## Ca2La3Ge3 [P63/mcm]
DFT (r2SCAN) results
density: 5.05 g/cm³
energy above competing phases: 0 meV/atom
states at Fermi level: 0.11 per eV per atom

## Y3Ni2RhSb3 [Pnma]
DFT (r2SCAN) results
density: 7.68 g/cm³
energy above competing phases: 56 meV/atom
cohesive energy: 4.84 eV/atom
states at Fermi level: 0.29 per eV per atom

## CsHf2Ti4GaSi9Te2 [Imm2]
r2SCAN+rVV10 results
density: 6.16 g/cm³
cohesive energy: 5.16 eV/atom
states at Fermi level: 0.226 per eV per atom

## ZnAl6GeP8 [Pmn2_1]
DFT (r2SCAN) results
density: 2.79 g/cm³
cohesive energy: 3.99 eV/atom

## ZnO [F-43m]
DFT (r2SCAN) results
density: 5.73 g/cm³
energy above competing phases: 9 meV/atom
cohesive energy: 3.78 eV/atom
experiment: ZnO (P63mc): cohesive energy = 174 kcal/mol; ZnO (zincite, P63mc): density = 5.606 g/cm³

## K7Nb8O24 [Pm-3m]
DFT (r2SCAN) results
density: 4.58 g/cm³
energy above competing phases: 43 meV/atom
cohesive energy: 5.93 eV/atom
states at Fermi level: 0.35 per eV per atom

## ScInAl2O6 [Pmc2_1]
DFT (r2SCAN) results
density: 5.39 g/cm³
energy above competing phases: 30 meV/atom
cohesive energy: 6.12 eV/atom

## BaRu2Sb2 [I4/mmm]
r2SCAN+rVV10 results
density: 8.04 g/cm³
energy above competing phases: 58 meV/atom
cohesive energy: 4.76 eV/atom
states at Fermi level: 0.32 per eV per atom

## Be2GeSiN4 [Pc]
DFT (r2SCAN) results
density: 4.14 g/cm³
energy above competing phases: 3 meV/atom
cohesive energy: 5.49 eV/atom

## CsSr5N10 [Cmme]
r2SCAN+rVV10 results
density: 3.95 g/cm³
energy above competing phases: 26 meV/atom
cohesive energy: 4.31 eV/atom
states at Fermi level: 0.13 per eV per atom

## Ca2P2O7·H2O [P2_1/c]
DFT (r2SCAN) results
density: 2.78 g/cm³
energy above competing phases: 22 meV/atom
cohesive energy: 5.31 eV/atom
experiment: CaHPO4 (P-1): density = 2.89 g/cm³

## Na2La7 [P-3m1]
r2SCAN+rVV10 results
density: 4.97 g/cm³
energy above competing phases: 15 meV/atom
cohesive energy: 3.53 eV/atom
states at Fermi level: 0.74 per eV per atom

## Ti6PNS13 [R3]
HSE06+D3 results
density: 3.09 g/cm³
energy above competing phases: 121 meV/atom

## RuOsTe4 [P2_1/c]
r2SCAN+rVV10 results
density: 10.07 g/cm³
energy above competing phases: 2 meV/atom
cohesive energy: 4.50 eV/atom

## KNa2Zr5Ni4Cu2Sn6 [P3m1]
r2SCAN+rVV10 results
density: 5.79 g/cm³
energy above competing phases: 59 meV/atom
cohesive energy: 4.61 eV/atom
states at Fermi level: 0.15 per eV per atom

## 2H-NbS2
r2SCAN+rVV10 results
density: 4.45 g/cm³
energy above competing phases: -2 meV/atom
experiment: density = 4.41 g/cm³ (hexagonal)

## Sr4GeSi3O8(OH)8 [P1]
DFT (r2SCAN) results
density: 3.63 g/cm³
energy above competing phases: 2 meV/atom
cohesive energy: 5.09 eV/atom

## RhTaO4 [I4_1md]
r2SCAN+rVV10 results
density: 8.64 g/cm³
energy above competing phases: 12 meV/atom
cohesive energy: 6.49 eV/atom

## Er3O3SeCl [P4/nmm]
vdW-DF-cx results
density: 8.37 g/cm³
energy above competing phases: 29 meV/atom

## LiGa5S8 [C2]
r2SCAN+rVV10 results
density: 3.51 g/cm³
energy above competing phases: 2 meV/atom
cohesive energy: 3.88 eV/atom

## Ni2Pd2Pt [R-3m]
DFT (r2SCAN) results
density: 12.78 g/cm³
energy above competing phases: 14 meV/atom
cohesive energy: 4.69 eV/atom
states at Fermi level: 0.48 per eV per atom

## LiZnN [F-43m]
DFT (r2SCAN) results
density: 4.98 g/cm³
energy above competing phases: -96 meV/atom
cohesive energy: 3.00 eV/atom
experiment: density = 4.61 g/cm³ (antifluorite type)

## TiSiO4 [I41/amd]
r2SCAN+U results
density: 3.99 g/cm³
energy above competing phases: 118 meV/atom

## ScHfTi2N4 [P6_3/mmc]
DFT (r2SCAN) results
density: 7.48 g/cm³
energy above competing phases: 54 meV/atom
cohesive energy: 6.84 eV/atom
states at Fermi level: 0.38 per eV per atom